| Formula | Space group | Case | Theory | Remark | Result |
|---|---|---|---|---|---|
| Pu2Rh2In | P4/mbm | +2.4% uniaxial strain along [100] | PBEsol | - | average volume per atom 20.3 Å³/atom |
| Au₄Ge | #87 | - | r²SCAN+SOC | - | average volume per atom 17.5 Å³/atom |
| UNCl | #129 | under uniaxial strain of +1% in the [001] direction | LDA+U | - | largest local magnetic moment (spin contribution) 1.995 Bohr magnetons |
| La₆Cu₂ZnAg₃ | #107 | - | r2SCAN | - | electronic density of states near the Fermi level (within about 0.4 eV) 0.958 states/eV per atom |
| AtBr₂Cl | #36 | - | HSE06+D3 | doubtful: it relaxed to a cell whose proportions differ from the given one's by over 8% | calculated Eg (direct) 2.282 eV; direction-averaged hole mass mh (harmonic mean) 1.956 m_e |
| InSiO3 | P-31m | -3% uniaxial strain along [1-100] | PET-OMAD-S (machine-learned potential) | - | average volume per atom 13.4 Å³/atom |
| Ba₂Mn₂O₅ | #123 | - | AM05+SOC | not the ground state | electronic density of states near the Fermi level (within about 0.2 eV) 0.245 states/eV per atom; largest local magnetic moment (spin contribution) 3.469 Bohr magnetons; maximum absolute m_orb over all atomic sites 0.022 Bohr magnetons |
| TaMnSe5 | P21/m | +0.75% uniaxial strain along [010] | HSE12s | not the ground state | largest local magnetic moment (spin contribution) 4.259 Bohr magnetons |